Experiment gives CoPt (phase not stated) a Young's modulus of 196.13 GPa (tempered after quenching, partly ordered). Within EAM (force field), CoPt [Pm-3m] (remark: doubtful: the cell is unstable against strain in DFT) is found to have a Voigt–Reuss–Hill shear modulus of 40.94 GPa, an E_VRH of 116.0 GPa, a second-order elastic constant C11 of 245.6 GPa, a second-order elastic constant C12 of 226.7 GPa and a second-order elastic constant C44 of 95.85 GPa.
indium orthophosphate (InPO4) [I4_1/amd] was studied in MACE-MPA-0+D3(BJ) (machine-learned potential), where its Voigt–Reuss–Hill shear modulus equals 62.19 GPa, its E_VRH equals 165.1 GPa, its second-order elastic constant C11 equals 234.8 GPa, its second-order elastic constant C12 equals 50.80 GPa, its second-order elastic constant C13 equals 145.8 GPa and its second-order elastic constant C33 equals 436.1 GPa.